Simulation summary

compound, system, theory, remark, result
the reaction MoF* → Mo* + F* on Mo(110), -, optB88-vdW//rev-vdW-DF2, this method puts whole depositions too far uphill, reaction energy at infinite separation of the adsorbed species 0.13 eV
HfO2 glass, "reaction Hf-O + NH3 → Hf-NH2 + H-O of one molecule with one Hf-O bond, at one representative 2.2 Å Hf–O bond, attacked Hf coordinated by 6 O, leaving O by 4 Hf at 99°, 102° and 105° to that bond", PBE0-D3(BJ) on r²SCAN+rVV10 geometries, the same calculation in r2SCAN+rVV10 missed its lab check on reaction energies; a learned potential made the glass; other bonds change too; the search is unsure in glasses with a metal; the attacked bond doesn't fully break, reaction energy relative to the gas-phase molecule and the pristine glass (negative = exothermic) 1.98 eV